First-principles data

When (CH3)2NNH2* → CH3N(CH2)NH2* + H* on Mo(110) already carrying 3.6 × 10¹⁴ PF3/cm² (slab cell with a surface area of 1.12 nm²) is calculated with RPBE//rev-vdW-DF2, the activation barrier from the adsorbed reactant is 0.70 eV and the energy of the transition state less that on the clean surface, both relative to the gas is 0.00 eV.

We ran DD-PBE0 on HSE06 geometries on Fe on Ga's site next to In on Ga's site in wurtzite GaN in P63mc (charge +1, spin 2, about Cs symmetry, nucleus: Ga with 4 N at 1.93 to 1.96 Å, 3.22 Å from the atom with the most spin, mean of 2 alike) and found that its quadrupole coupling eQVzz/h of ⁶⁹Ga is 9.40 MHz and its net spin on the atom (in its Voronoi cell) is 0.013 electrons.

We ran r²SCAN on r²SCAN+rVV10 geometries on the adsorbed product of the step O-H* + TiCl4 → O-TiCl3* + HCl on a-Ta2O5 (4.7 OH/nm²) (at a coverage of 0.79/nm²) (remark: one small patch, and a learned potential made the glass; the surface is metastable, as it has a lower form; the product may have lower forms) and found that its shift of the vacuum level by the adsorbate (relative to the adsorbate-free surface) is 1.10 eV.

We ran HSE06-D3(BJ)//r²SCAN+rVV10 with a ωB97M-V cluster correction on the reaction N-H* + In(NMe2)3 → N-In(NMe2)2* + HNMe2 (first ligand exchange) on β-Si3N4(0001) with 6.0 NH2 and 6.0 NH per nm² (1.50 nm² cell) (remark: not checked against measurements) and found that its adsorption energy before reaction (negative if bound) is -1.54 eV, its reaction energy (from the separated reactants to the separated products) is -1.35 eV, its reaction energy (from the separated reactants to the adsorbed products, before desorption) is -1.93 eV and its desorption energy of the gaseous product is 0.58 eV.

When the bond-breaking step that turns adsorbed CH3CH(CH3)O into adsorbed CH3CHCH3 plus oxygen adatom on Si/Ti-terminated Ti5Si3(0001) is calculated with harmonic transition-state theory on rev-vdW-DF2 (remark: this method missed its lab check on barriers; the program warned about an electronic state; an adsorbed atom has sunk below the surface), the log10 of the backward rate constant in s⁻¹ (300 °C, per site at unit coverages) is -11.9.

When the gas-phase dissociative ionization e⁻ + TiCl4(OH2) → TiCl3(OH2)⁺ + Cl + 2 e⁻ is calculated with CCSD(T)//ωB97X-D3(BJ) (remark: not checked against measurements; some of this molecule's thresholds have a large triples correction), the thermochemical threshold energy at 0 K is 10.80 eV.

We ran HSE on Al on B's site next to C on B's site in h-BN in P63/mmc (at the measured lattice, charge 0, spin 1/2, about C1 symmetry, nucleus: B with 3 N at 1.42 to 1.48 Å, 2.49 Å from the atom with the most spin) (remark: in a test radical the isotropic part was over 25% off the all-electron value) and found that its isotropic ¹¹B hyperfine coupling a is 6.01 MHz and its axial ¹¹B hyperfine coupling b (A∥ = a + 2b) is 3.50 MHz.

We ran rev-vdW-DF2 on the band of the symmetric C-H stretch of CH3 bonded to Si (3 modes per cell) at the reacting site after the step SiMe3(NMe2) → SiMe3* + NMe2* on bare Ge(100), with buckled dimers (p(2×2)) (1.3 nm² cell) (remark: not checked against measurements; the product may have lower forms) and found that its infrared intensity (per cell, field normal to the surface) is 5.0 km/mol.

When a CuInP2S6-type monolayer of CuScP2Se6 (relaxed from a polar start, dipole pointing up) is calculated with r²SCAN+rVV10 (remark: not checked against measurements; another form is lower than the polar one), the thickness between its outer atomic planes is 3.50 Å, the out-of-plane 2D polarization (positive upward) is 4.24 pC/m and the electrostatic potential step (vacuum above minus below) is 0.479 V.

When diffusion of the pair of substitutional Cu and a vacancy on Si sites along the (103)[010] symmetric tilt grain boundary in C11b WSi2 is calculated with RPBE (remark: not checked against measurements), the migration barrier (along [010]) is 1.71 eV, the migration barrier (along [-301]) is 2.76 eV, the migration barrier in the easiest direction minus the bulk's is 1.16 eV and the migration barrier in the easiest direction minus the bulk's, plus the segregation energy is -0.90 eV.

When polar orthorhombic (Pca21) ZrO2 with Ge on 6.25% of the cation sites and Ti on 6.25% of the cation sites (stress-free, one quasi-random Zr28Ge2Ti2O64 cell, single domain, axis 1 the long one and 3 along the polarization as counted from fluorite) is calculated with r²SCAN+rVV10 (remark: not checked against measurements; the polar phase is strongly distorted), the piezoelectric constant d33,f of a clamped film (along c) is -6.39 pm/V.

When a surface Ta atom (bonded to 10 Ta, and to 2 C of the adsorbate; 0.1 Å above the adsorbate-free surface's top heavy atom) beside reacted GaMe3 (split into CH3Ga (on Ta) and 2 × CH3 (on Ta)) on adsorbate-free Ta(110) (at a coverage of 0.81/nm²) is calculated with r²SCAN+rVV10 (remark: other products may be lower), the shortest bond length Ta-Ta is 2.81 Å, the longest bond length Ta-Ta is 3.31 Å and the bond length Ta-C (to the adsorbate) is 2.45 Å.

We ran RPBE on rescaled r²SCAN geometries on (111) cleavage with Sn replacing Cu atoms at the fracture plane in cubic copper in Fm-3m (Sn coverage 2.01 atoms nm⁻² or 1 per 9 primitive 1×1 cells, no net cell charge, cleavage through a 2.06 Å interlayer gap) (remark: the same calculation in r2SCAN missed its lab check) and found that its change in the relaxed work of separation per Sn atom (its segregation energy from the crystal to the new surface, negative if it embrittles) is -1.19 eV and its relative change in the relaxed work of separation (from the pure crystal's) is -16.4 %.

When the reaction O-SnBr3* + H2O → O-SnBr2(OH)* + HBr (co-reactant's ligand exchange; following O-H* + SnBr4 → O-SnBr3* + HBr; the grafted Sn is bonded to one O and one OH of the surface) on OH-covered wurtzite ZnO(0001) with 5.6 bridging OH groups per nm² (in-plane supercell area 1.08 nm²) is calculated with ωB97M-V//r²SCAN+rVV10 (remark: not checked against measurements; the polar slab has an unscreened field; the reference surface relaxed to a lower form), the adsorption energy before reaction (negative if bound) is -1.34 eV.

We ran rev-vdW-DF2 on the band of the bend of CH bonded to two C and Rh (mixed with the C-C stretch of CH bonded to two C and Rh; the 3rd highest in wavenumber of 6 such; 2 modes per cell) at the reacting site after the step RuCp2 → Ru(C5H5)* + C5H5* on adsorbate-free Rh(111) (1.0 nm² per periodic cell) (remark: such values missed their lab check in r2SCAN+rVV10; the product may have lower forms) and found that its harmonic wavenumber (intensity-weighted mean) is 1024 cm-1.

When the wet-etch reaction in which aqueous HF2⁻ breaks the Si-Si bond of silicon modeled as a Si(SiH3)F2-SiH3 cluster (associative pathway, 6 additional explicit waters, etchant concentration 1 mol/L) is calculated with ωB97M-V/C-PCM//B3LYP-D4 (remark: this method missed its lab check; the change with temperature is unreliable; rough, as its top isn't a saddle; B3LYP-D4 and ωB97M-V disagree, so the saddle may be misplaced), the log10 of the Eyring rate per bond in s⁻¹ (80 °C, 1 mol/L of etchant) is 3.8.

We ran HSE06 ΔSCF on r²SCAN+rVV10 geometries on a surface Al atom (bonded to F and 3 N; 1.7 Å below the adsorbate-free surface's top heavy atom; one of 2 alike) beside intact adsorbed MoO2Cl2 on AlN(0001) slab with three F adatoms per four first-layer Al atoms (at a coverage of 1.00/nm²) (remark: its lab check passed, but had no case like this; the slab has an unscreened polarization field; the slab's own field lowers the top's lines by roughly 0.55 eV against the substrate's; a bond of the surface opens) and found that its core-level Al 2p3/2 binding-energy shift (relative to the substrate's own line) is -0.52 eV.

We ran r²SCAN on an In atom (bonded to 5 O; 2.07 Å from the defect) at an O vacancy (charge +2; the missing O was bonded to 4 In; nearest metals In at 2.1 Å, In at 2.2 Å, In at 2.4 Å, In at 2.6 Å and In at 3.5 Å) in amorphous In-Ga oxide (In:Ga = 3:1) (remark: not checked against measurements; a learned potential made the glass; the structure isn't a minimum in HSE06; without the cell's charged background, about 0.2 eV higher per unit of positive charge; with the core hole its sign may differ) and found that its initial-state In 1s binding-energy shift (relative to its element's mean in the defect-free film) is -0.07 eV and its initial-state In 1s binding-energy shift (relative to the same atom without the defect) is -0.19 eV.

When the reaction Si-Si + CH3OH → Si-OCH3 + H-Si of one molecule with one Si-Si bond in hydrogenated amorphous SiC with 42 atomic percent hydrogen (simulated as Si40C44H60) (cleaving one typical 2.38 Å bond, attacked Si center with 3 C and 1 Si ligands, leaving Si with 3 C and 1 Si, angles to the bond at the leaving atom 97°, 109° and 115°) is calculated with r²SCAN+rVV10 (remark: the glass is a bond-switching model), the zero-point correction to the energy of the molecule beside the bond before it reacts (relative to the free gas and the empty glass) is 0.02 eV.

We ran HISS on N_O with added H near the a-SiO2/a-InGaZnO4 interface (z = 1.3 Å into amorphous SiO2, with z = 0 at interface 1) (remark: one site in one model; the passivant doesn't stay bonded at the defect; not checked against measurements) and found that its binding energy (positive if bound) relative to a free H atom (charge +1 before and after) is 4.73 eV and its binding energy (positive if bound) relative to a free H atom (Fermi level at the VBM of amorphous InGaZnO4) is 4.73 eV.

We ran r²SCAN on Ca incorporated on the Ti sublattice (CaTi) in tetragonal barium titanate in P4mm (remark: the perfect host is probably unstable at 0 K) and found that its unpaired electrons (charge 0) is 0.0, its unpaired electrons (charge -1) is 1 and its unpaired electrons (charge -2) is 0.0.

When the aqueous conversion of [Ba(C10H12N2O8)(H2O)2]²⁻ (roughly dodecahedral, singlet, ligand bound by 2 amine N and 4 carboxyl O) to [Ba(C10H12N2O8)(H2O)3]²⁻ (capped square antiprismatic, singlet, ligand bound by 2 amine N and 4 carboxyl O) (balanced by liquid water; ligand, in any protonation state: ethylenediaminetetraacetate) is calculated with PBE0-D3(BJ)/SMD//B3LYP-D4 with no outer waters (remark: not checked against measurements), the standard Gibbs energy change at 25 °C is 4.4 kJ/mol.

We ran GGA-PBEsol on the step along [010] on the (100) surface of W in Im-3m (unreconstructed, one layer high, from the vicinal (501) surface with terraces 7.9 Å wide, mean over the W atoms with 13 neighbours within 3.28 Å) and found that its outward displacement from the bulk site (normal to the vicinal surface) is 0.02 Å, its mean change in its bond lengths from the bulk is -0.6 % and its centre of its occupied d states (relative to the Fermi level) is -3.00 eV.

When a cluster of 6 Ta atoms on the clean rutile TiO2(110) surface (energetically preferred flat adsorption geometry) is calculated with r²SCAN+rVV10 (remark: depends on the slab's thickness), the shortest Ta-Ta distance within the cluster is 2.52 Å, the shortest distance to a surface O atom is 2.00 Å, the net Bader charge on the cluster is 4.80 e, the net Hirshfeld spin moment on the cluster is 2.9 μB and the adhesion energy against the free cluster frozen in this shape (positive if bound) is 18.03 eV.